DFT results

Calculations on HfZrSSe2Te [P1] with vdW-DF3-opt2 yield an energy of mixing from Zr2SSe2Te and Hf2SSe2Te in the Pm structure of 0.170 meV/atom.